Simulation summary

We ran PBEsol ΔSCF on r²SCAN+rVV10 geometries on a Se atom (in HSe; bonded to H, and to 2 Ta of the surface) of reacted H2Se (split into HSe (on Ta) and H (on N)) on clean c-TaN(100) with a distorted structure (areal coverage of 0.65 per square nanometer) (remark: not checked against measurements; the thin slab distorts; the surface is metastable, as it has a lower form; the slab is probably too thin, so it may be 0.4 eV off; other products may be lower) and found that its XPS chemical shift of Se 3d5/2 vs. Se bonded to 2 H in H2Se(g) (adsorbate-free surface work function added) is -4.17 eV.